DFT results

Task: estimate the r²SCAN result for TiNi$_2$Si$_6$ (No. 71) (+2% isotropic strain within the (010) plane).
Answer: volume 14 Å³ per atom